Calculated properties

Q: What does PBEsol+DMFT give for GePdZr2 [No. 123]?
A: The largest paramagnetic-state d-shell local moment at long times is 0.017 Bohr magnetons, the highest instantaneous on-site magnetic moment of the d electrons is 0.791 Bohr magnetons and the mass enhancement m*/m is 1.004.